{"compound": "Ba₃OsN₃", "space_group": "P6₃/m", "method": "r²SCAN", "electron DOS effective mass [m_e]": 4.5, "conduction band effective density of states Nc at 300 K [cm^-3]": 2.4e+20, "ΔE to next CB (same spin) [eV]": 0.05, "mh* [m_e]": 2.3, "valence-band density-of-states effective mass [m_e]": 6.1, "effective density of states in the valence band at 300 K [cm^-3]": 3.8e+20}
{"compound": "Ni2ZnSn", "space_group": "Fm-3m", "method": "r²SCAN", "ε1 at 633 nm": 3.0, "imaginary part of the dielectric constant at a wavelength of 633 nm": 8.7}
{"compound": "Pb₂P₂S₆", "space_group": "P2₁/c", "method": "HSE06", "calculated band-gap energy [eV]": 2.99, "expt.": "band gap = 2.57 eV"}
{"compound": "La₃Ga₈Al₃", "space_group": "Immm", "method": "r²SCAN", "CIELAB lightness": 84, "colour parameter a*": 1, "CIELAB yellow-blue coordinate b*": 0.00, "C*ab": 1}